Compound; Symmetry; Case; Functional; Remark; Result; experimental value
Ba3Si2As4; C2/c; P substituting for As (next to 2 Si), 1 in 16; HSE06; -; "calculated widest gap in the density of states around E_F 1.355 eV; calculated electronic gap between occupied and empty levels 1.355 eV"; -
ordered Hg0.125Zn0.875S; Cm, monoclinic; neutral S vacancy (VS) (site 3 of 8), 32-atom supercell, elemental reference states; MACE-MPA-0+D3(BJ) (machine-learned potential); -; defect formation enthalpy ΔH_f 3.97 eV; -
VNbO4; Pmma, orthorhombic; Hf atom occupying a Nb lattice site (Hf(Nb)), substituted fraction x = 1/4; PBE0; -; "calculated electronic gap between occupied and empty levels 2.749 eV; total spin moment m_s of the cell 7 μ_B; maximum atom-resolved spin moment 1.549 μ_B"; -
HgSe; Pmmn; (100) surface, 4.3 Å film; HSE06; -; calculated min. direct gap 2.090 eV; bulk HgSe (F-43m): band gap = 0.0 eV (zero-gap material)
HfTi4C2N3; I4mm; -; SevenNet-l3i5 (machine-learned potential); -; average volume per atom 10.3 Å3/atom; -
WSi4C5; R3m, rhombohedral; Nb atom occupying a W lattice site (NbW), substituted fraction x = 1/4; optB88-vdW; doubtful: it includes the strain energy of another functional's geometry; energy of substitution -0.83 eV; -
HgB24P10As10Sb5; C2, monoclinic; -; HSE06; -; "calculated widest gap in the density of states around E_F 0.435 eV; calculated electronic gap between occupied and empty levels 0.000 eV"; -
TaAsTe; Immm, orthorhombic; -; PBEsol; -; bulk modulus B_0 112 GPa; -
Ge5Si4C; R3m; (11-20) surface, 7.6 Å film; PBEsol; doubtful: the gap is so narrow that the bands may be crossed or inverted; calculated min. direct gap 0.062 eV; -
BaLaTi2O6; P4/mmm, tetragonal; Sr atom occupying a Ba lattice site (SrBa), substituted fraction x = 1/4; r2SCAN; -; "unit cell dimension a 3.960 Å; c lattice constant 7.885 Å; doped-site bond distance d_avg, averaged over the 12 nearest neighbours 2.828 Å; relative variation of the volume per atom -0.751 %"; -
PbFCl-type cerium oxychloride; -; -; PBEsol+U; -; net magnetic moment μ 0.33 μB/atom; -
ordered CdS0.75Te0.25; P-4m2, tetragonal; Sb atom occupying a S lattice site (SbS) (site 2 of 2), substituted fraction x = 1/12; PBEsol; doubtful; "total spin moment m_s of the cell 0.330 μ_B; maximum atom-resolved spin moment 0.099 μ_B"; -